Computed values

- H2(HO)Si-OSiF3 (g): ωB97M-V (PySCF, def2-TZVPD) Si–O bond dissociation energy 6.214 eV, reaction energy ΔE with a single F atom -0.599 eV
- H(HO)2Si-OH (g): OrbMol (a learned potential, on PBE0 structures) Si–O bond dissociation energy 5.809 eV, reaction energy ΔE with a single F atom -1.010 eV
- F2(H3C)Si-OSiF3: B3LYP-D4 (PySCF, basis: jun-cc-pV(Q+d)Z) Si–O bond dissociation energy 6.315 eV, reaction energy ΔEr with CF• -0.917 eV
- H2(H3SiO)Si-OSiH3: CCSD(T) at the basis limit Si–O bond dissociation energy 6.020 eV, reaction energy ΔE with a single F atom -0.910 eV, reaction energy ΔEr with CF• -1.786 eV